Computed values

| crystal | space group | method | result |
|---|---|---|---|
| MnFe8 | I4/mmm | r²SCAN | average Bader volume per Mn atom 11.7 Å³; average Bader volume per Fe atom 11.9 Å³ |
| PbAl₂(SeO₃)₄ | P1, no. 1 | r²SCAN | occupation n_6s per Pb atom 1.9; VBM-referenced center of mass of the occupied Pb 6s partial DOS -5.33 eV; occupation n_6p per Pb atom 0.8; VBM-referenced center of mass of the occupied Pb 6p partial DOS -2.91 eV; occupation n_3p per Al atom 0.8; VBM-referenced center of mass of the occupied Al 3p partial DOS -5.11 eV |
| Pd₆Ag₅Sb | Immm, no. 71 | r²SCAN | occupation n_4d per Pd atom 9.5; centre of gravity of the occupied Pd 4d states with respect to the Fermi energy -2.53 eV; occupation n_4d per Ag atom 9.8; centre of gravity of the occupied Ag 4d states with respect to the Fermi energy -4.34 eV; occupation n_5s per Sb atom 1.5; centre of gravity of the occupied Sb 5s states with respect to the Fermi energy -10.40 eV |
| Mg₃Pd₂AuIn₃ | P-62m, no. 189 | r²SCAN | spectral width of the hyperbolic regime 0.00 eV; interband ε2 averaged over 800–2500 nm 52 |
| Sc₆Rh₇Ga₁₆ | Fm-3m, no. 225 | r²SCAN | reflectivity at 450 nm 44 %; reflectivity at 550 nm 52 %; reflectivity at 633 nm 50 %; reflectivity at 650 nm 50 % |
| LaSCl | P4/nmm, no. 129 | HSE | calculated Eg^dir 3.99 eV; calculated Eg^SOC 3.74 eV |
| Y₄N₂S | C2/m, no. 12 | r²SCAN | average Bader charge of Y 1.53 e; average Bader charge of N -2.09 e; average Bader charge of S -1.71 e |
| Y₂SnTe | I4₁/amd, no. 141 | r2SCAN+rVV10 | occupation n_4d per Y atom 2.0; centre of gravity of the occupied Y 4d states with respect to the Fermi energy -2.39 eV; occupation n_5s per Sn atom 1.4; centre of gravity of the occupied Sn 5s states with respect to the Fermi energy -7.04 eV; occupation n_5p per Sn atom 3.3; centre of gravity of the occupied Sn 5p states with respect to the Fermi energy -1.38 eV |
| Sc₄CTe₂S | P2/m, no. 10 | r²SCAN | occupation n_3d per Sc atom 1.9; centre of gravity of the occupied Sc 3d states with respect to the Fermi energy -2.88 eV; occupation n_2p per C atom 3.5; centre of gravity of the occupied C 2p states with respect to the Fermi energy -2.58 eV; occupation n_5s per Te atom 1.7; centre of gravity of the occupied Te 5s states with respect to the Fermi energy -12.02 eV |
| IrPtCu₂ | R-3m, no. 166 | r2SCAN + spin-orbit coupling | magnetocrystalline anisotropy K -5.08 MJ/m³; E_MCA -1.7 meV per magnetic atom; total spin magnetisation (μ₀M_spin) 0.10 T |
| CsGdZnTeSe₂ | Cmcm, no. 63 | r2SCAN+rVV10 | mh* (∥ a) 0.22 mₑ; hole effective mass along [001] 1.1 mₑ; hole effective mass along the b axis 4.5 mₑ |
| Sr₃Co₂O₄Cl₂ | I4/mmm, no. 139 | r2SCAN+U | C11 161 GPa; C12 96.3 GPa; C13 34.2 GPa; C33 78.2 GPa; C44 34.4 GPa; C66 87.9 GPa |